First-principles data

vacancy-ordered double perovskite rubidium hexachlorostannate(111) slab, 5.8 Å film
functional: DFT (PBEsol)
electron affinity χ: 4.04 eV

SnAsSe3, nanosheet
functional: DFT (PBE)
electron affinity χ: 4.64 eV

cubic magnesium silicide(111) slab, 14.6 Å film
functional: HSE06@PBE
electron affinity χ: 2.63 eV

O1-NiO2 (space group P-3m1), sheet, 3 layers
functional: HSE03
electron affinity χ: 7.06 eV